First-principles data

When an In atom (bonded to 6 O; 3.65 Å from the defect) at an O vacancy (charge 0; the missing O was bonded to 2 In and 2 Zn; nearest metals Zn at 1.4 Å, In at 1.8 Å, Zn at 1.9 Å, In at 2.5 Å and In at 3.5 Å) in non-crystalline In–Ga–Zn oxide with [In]:[Ga]:[Zn] = 2:1:3 is calculated with DFT-r2SCAN (remark: not checked against measurements; a learned potential made the glass; with the core hole its sign may differ), the initial-state In 1s core-level binding energy shift relative to the In average in the defect-free film is -0.10 eV and the initial-state contribution to the In 1s binding energy shift, referenced to the same atom with no defect present is 0.08 eV.
We ran DFT-r2SCAN on an In atom (bonded to 6 O; 3.86 Å from the defect) at interstitial H (charge -1; as H on metal; nearest metals In at 1.8 Å, In at 2.8 Å, Zn at 2.9 Å, Ga at 3.2 Å and In at 3.2 Å) in non-crystalline In–Ga–Zn oxide with [In]:[Ga]:[Zn] = 10:1:1 (remark: not checked against measurements; a learned potential made the glass; usually not the lowest form at this charge; includes a lasting rearrangement of the glass; without the cell's charged background, about 0.2 eV higher per unit of positive charge; with the core hole its sign may differ) and found that its initial-state In 1s core-level binding energy shift relative to the In average in the defect-free film is 0.22 eV and its initial-state contribution to the In 1s binding energy shift, referenced to the same atom with no defect present is 0.24 eV.
We ran DFT-r2SCAN on an In atom (neighbours O at 2.07, 2.13, 2.17, 2.18, 2.33 and 2.45 Å; nearest metal Ga at 3.00 Å; 3.94 Å from the defect) at interstitial H (charge +1; as a hydroxyl; nearest metals Ga at 2.3 Å, Ga at 2.6 Å, In at 2.7 Å, Zn at 3.2 Å and In at 3.2 Å) in non-crystalline In–Ga–Zn oxide with [In]:[Ga]:[Zn] = 4:1:1 (remark: not checked against measurements; a learned potential made the glass; without the cell's charged background, about 0.2 eV higher per unit of positive charge; with the core hole its sign may differ) and found that its initial-state In 1s core-level binding energy shift relative to the In average in the defect-free film is 0.29 eV and its initial-state contribution to the In 1s binding energy shift, referenced to the same atom with no defect present is 0.23 eV.
When an In atom (bonded to 6 O; 3.37 Å from the defect) at an O vacancy with one H 2.0 Å away (charge -1; as H on metal; the missing O was bonded to 3 In and 1 Ga; the metals nearest to the vacant site are Ga at 1.8 Å, In at 1.8 Å, In at 2.2 Å, In at 2.4 Å and Ga at 3.8 Å) in non-crystalline In–Ga–Zn oxide with [In]:[Ga]:[Zn] = 3:2:1 is calculated with DFT-r2SCAN (remark: not checked against measurements; a learned potential made the glass; it may ionize in a larger cell; metals trap two of the electrons, and in HSE06 such forms are almost never as stable as charge +1; without the cell's charged background, about 0.2 eV higher per unit of positive charge; with the core hole its sign may differ), the initial-state In 1s core-level binding energy shift relative to the In average in the defect-free film is 0.23 eV and the initial-state contribution to the In 1s binding energy shift, referenced to the same atom with no defect present is -0.15 eV.
When an In atom (bonded to 5 O; 3.85 Å from the defect) at an O vacancy (charge +2; the missing O was bonded to 1 In and 2 Zn; nearest metals In at 2.2 Å, Zn at 2.3 Å, Zn at 2.5 Å, In at 3.2 Å and In at 3.7 Å) in a-In-Zn-O (cation ratio In:Zn = 5:1) is calculated with DFT-r2SCAN (remark: not checked against measurements; a learned potential made the glass; without the cell's charged background, about 0.2 eV higher per unit of positive charge; with the core hole its sign may differ), the initial-state In 1s core-level binding energy shift relative to the In average in the defect-free film is 0.18 eV and the initial-state contribution to the In 1s binding energy shift, referenced to the same atom with no defect present is 0.16 eV.
We ran DFT-r2SCAN on an In atom (with a share of the trapped electrons; neighbours O at 2.11, 2.13, 2.13 and 2.23 Å; nearest metal In at 3.07 Å; 2.0 Å from the defect) at an O vacancy (charge 0; the missing O was bonded to 3 In; nearest metals In at 1.6 Å, In at 2.0 Å, In at 2.1 Å, Zn at 3.6 Å and Zn at 3.6 Å) in a-In-Zn-O (cation ratio In:Zn = 2:1) (remark: not checked against measurements; a learned potential made the glass; with the core hole its sign may differ) and found that its initial-state In 1s core-level binding energy shift relative to the In average in the defect-free film is 0.51 eV and its initial-state contribution to the In 1s binding energy shift, referenced to the same atom with no defect present is 0.54 eV.
We ran DFT-r2SCAN on an In atom (bonded to 5 O; 2.78 Å from the defect) at interstitial H (charge -1; as a hydroxyl; nearest metals Zn at 2.2 Å, Zn at 2.5 Å, Zn at 2.6 Å, In at 2.8 Å and In at 2.9 Å) in amorphous In-Zn oxide (In:Zn = 1:2) (remark: not checked against measurements; a learned potential made the glass; it may ionize in a larger cell; metals trap two of the electrons, and in HSE06 such forms are almost never as stable as charge +1; without the cell's charged background, about 0.2 eV higher per unit of positive charge; with the core hole its sign may differ) and found that its initial-state In 1s core-level binding energy shift relative to the In average in the defect-free film is 0.33 eV and its initial-state contribution to the In 1s binding energy shift, referenced to the same atom with no defect present is -0.16 eV.
We ran DFT-r2SCAN on an In atom (bonded to 6 O; 3.60 Å from the defect) at an O vacancy with one H 4.3 Å away (charge -1; as H on metal; the missing O was bonded to 2 In and 1 Ga; the metals nearest to the vacant site are In at 1.8 Å, In at 2.0 Å, In at 2.2 Å, In at 2.3 Å and In at 3.8 Å) in a-In-Ga-O (cation ratio In:Ga = 2:1) (remark: not checked against measurements; a learned potential made the glass; it may ionize in a larger cell; metals trap two of the electrons, and in HSE06 such forms are almost never as stable as charge +1; without the cell's charged background, about 0.2 eV higher per unit of positive charge; with the core hole its sign may differ) and found that its initial-state In 1s core-level binding energy shift relative to the In average in the defect-free film is -0.65 eV and its initial-state contribution to the In 1s binding energy shift, referenced to the same atom with no defect present is -0.12 eV.
We ran DFT-r2SCAN on an In atom (bonded to 5 O and 1 H; to 6 O without the defect; 1.85 Å from the defect) at an O vacancy with one H 4.0 Å away (charge -1; as H on metal; the missing O was bonded to 2 In and 2 Zn; the metals nearest to the vacant site are Ga at 1.6 Å, In at 1.6 Å, Zn at 2.1 Å, Ga at 3.2 Å and Zn at 3.4 Å) in non-crystalline In–Ga–Zn oxide with [In]:[Ga]:[Zn] = 3:1:1 (remark: not checked against measurements; a learned potential made the glass; it may ionize in a larger cell; metals trap two of the electrons, and in HSE06 such forms are almost never as stable as charge +1; without the cell's charged background, about 0.2 eV higher per unit of positive charge; with the core hole its sign may differ) and found that its initial-state In 1s core-level binding energy shift relative to the In average in the defect-free film is -0.15 eV and its initial-state contribution to the In 1s binding energy shift, referenced to the same atom with no defect present is -0.14 eV.
We ran DFT-r2SCAN on an In atom (bonded to 6 O; to 5 O without the defect; 2.77 Å from the defect) at interstitial H (charge +1; as a hydroxyl; nearest metals In at 2.7 Å, In at 2.8 Å, In at 3.0 Å, Ga at 3.2 Å and Ga at 3.3 Å) in amorphous InGaZnO4 of low density (5.53 g/cm³) (remark: not checked against measurements; a learned potential made the glass; includes a lasting rearrangement of the glass; without the cell's charged background, about 0.2 eV higher per unit of positive charge; with the core hole its sign may differ) and found that its initial-state In 1s core-level binding energy shift relative to the In average in the defect-free film is 0.10 eV and its initial-state contribution to the In 1s binding energy shift, referenced to the same atom with no defect present is -0.24 eV.
When an In atom (bonded to 5 O; 3.73 Å from the defect) at an O vacancy holding one H (charge +1; as H on metal; the missing O was bonded to 2 In and 2 Zn; nearest metals Zn at 2.0 Å, In at 2.1 Å, In at 2.1 Å, Ga at 3.7 Å and Ga at 3.7 Å) in non-crystalline In–Ga–Zn oxide with [In]:[Ga]:[Zn] = 5:1:6 is calculated with DFT-r2SCAN (remark: not checked against measurements; a learned potential made the glass; includes a lasting rearrangement of the glass; without the cell's charged background, about 0.2 eV higher per unit of positive charge; with the core hole its sign may differ), the initial-state In 1s core-level binding energy shift relative to the In average in the defect-free film is 0.10 eV and the initial-state contribution to the In 1s binding energy shift, referenced to the same atom with no defect present is -0.13 eV.
When an In atom (bonded to 6 O; 2.90 Å from the defect) at interstitial H (charge -1; as a hydroxyl; nearest metals In at 2.5 Å, In at 2.5 Å, In at 2.7 Å, Zn at 2.8 Å and In at 2.9 Å) in a-In-Zn-O (cation ratio In:Zn = 1:1) is calculated with DFT-r2SCAN (remark: not checked against measurements; a learned potential made the glass; it may ionize in a larger cell; metals trap two of the electrons, and in HSE06 such forms are almost never as stable as charge +1; without the cell's charged background, about 0.2 eV higher per unit of positive charge; with the core hole its sign may differ), the initial-state In 1s core-level binding energy shift relative to the In average in the defect-free film is -0.19 eV and the initial-state contribution to the In 1s binding energy shift, referenced to the same atom with no defect present is 0.10 eV.
When an In atom (neighbours O at 2.09, 2.11, 2.25 and 2.35 Å; H at 1.73 Å; nearest metal In at 3.15 Å; 1.73 Å from the defect) at an O vacancy with one H 2.5 Å away (charge -1; as H on metal; the missing O was bonded to 3 In; the metals nearest to the vacant site are In at 1.6 Å, In at 1.9 Å, In at 2.2 Å, Ga at 3.2 Å and In at 3.5 Å) in a-In-Ga-O (cation ratio In:Ga = 1:1) is calculated with DFT-r2SCAN (remark: not checked against measurements; a learned potential made the glass; metals trap two of the electrons, and in HSE06 such forms are almost never as stable as charge +1; without the cell's charged background, about 0.2 eV higher per unit of positive charge; with the core hole its sign may differ), the initial-state In 1s core-level binding energy shift relative to the In average in the defect-free film is 0.00 eV and the initial-state contribution to the In 1s binding energy shift, referenced to the same atom with no defect present is -0.01 eV.
When an In atom (bonded to 5 O; 3.00 Å from the defect) at an O vacancy holding one H (charge -1; as H on metal; the missing O was bonded to 1 In and 2 Ga; nearest metals Ga at 1.9 Å, Ga at 2.0 Å, In at 2.3 Å, In at 3.0 Å and Zn at 3.5 Å) in non-crystalline In–Ga–Zn oxide with [In]:[Ga]:[Zn] = 2:1:1 is calculated with DFT-r2SCAN (remark: not checked against measurements; a learned potential made the glass; it may ionize in a larger cell; metals trap two of the electrons, and in HSE06 such forms are almost never as stable as charge +1; without the cell's charged background, about 0.2 eV higher per unit of positive charge; with the core hole its sign may differ), the initial-state In 1s core-level binding energy shift relative to the In average in the defect-free film is 0.30 eV and the initial-state contribution to the In 1s binding energy shift, referenced to the same atom with no defect present is -0.09 eV.
We ran DFT-r2SCAN on an In atom (bonded to 5 O; 3.76 Å from the defect) at an O vacancy holding one H (charge -1; as H on metal; the missing O was bonded to 3 In and 1 Ga; nearest metals Ga at 1.8 Å, In at 2.2 Å, In at 2.4 Å, In at 2.5 Å and Ga at 3.4 Å) in non-crystalline In–Ga–Zn oxide with [In]:[Ga]:[Zn] = 2:1:2 (remark: not checked against measurements; a learned potential made the glass; it may ionize in a larger cell; metals trap two of the electrons, and in HSE06 such forms are almost never as stable as charge +1; without the cell's charged background, about 0.2 eV higher per unit of positive charge; with the core hole its sign may differ) and found that its initial-state In 1s core-level binding energy shift relative to the In average in the defect-free film is -0.28 eV and its initial-state contribution to the In 1s binding energy shift, referenced to the same atom with no defect present is -0.28 eV.
When an In atom (bonded to 5 O; 2.54 Å from the defect) at an O vacancy (charge +2; the missing O was bonded to 1 In and 2 Ga; nearest metals Ga at 1.7 Å, Ga at 2.0 Å, In at 2.5 Å, Ga at 3.0 Å and Ga at 3.0 Å) in a-In-Ga-O (cation ratio In:Ga = 1:2) is calculated with DFT-r2SCAN (remark: not checked against measurements; a learned potential made the glass; without the cell's charged background, about 0.2 eV higher per unit of positive charge; with the core hole its sign may differ), the initial-state In 1s core-level binding energy shift relative to the In average in the defect-free film is 0.55 eV and the initial-state contribution to the In 1s binding energy shift, referenced to the same atom with no defect present is 0.27 eV.